{"compound": "anti-Ruddlesden–Popper Ca4As2O", "space_group": "I4/mmm", "method": "r²SCAN", "calculated density [g/cm³]": 3.42, "decomposition energy (negative if stable) [meV per atom]": -51, "energy of cohesion [eV/atom]": 4.37}